First-principles data

With HSE06, we obtain for a carbon divacancy (V_C–V_C) in 4H-SiC (on the hexagonal site of C and the quasi-cubic site of C, net spin 1 μB at charge +3 and 0 μB at charge +2) (remark: the pair isn't bound at some charges) a (2+/3+) charge transition level above the VBM of 0.45 eV and a (2+/3+) charge transition level below the CBM of 2.69 eV.

Calculations on beryllium on the hafnium site (Be_Hf) in baddeleyite-type HfO₂ (net spin 0 μB at charge 0 and 1 μB at charge -1, in a metastable form at charge -1) with r2SCAN (remark: it has rearranged away from the named sites; the same atoms are lower as another defect; one charge is never the lowest (negative U); this method missed its lab check) yield a (-/0) charge transition level above the VBM of 0.95 eV and a (-/0) charge transition level below the CBM of 3.64 eV.